{"compound": "orthorhombic Nb3W(201) slab", "space_group": "Pmma", "method": "DFT (r2SCAN)", "surface energy σ [J m⁻²]": 2.72}
{"compound": "rhombohedral Zr3Os4Al(10-17) slab", "space_group": "R-3m", "method": "DFT (r2SCAN)", "surface energy σ [J m⁻²]": 2.77}